Simulation summary

Within mTASK, Mn$_{3}$Sn$_{2}$ (Pnma) (biaxially strained by -2.25% in the (001) plane) is found to have a magnetic moment of 2.09 μB per atom.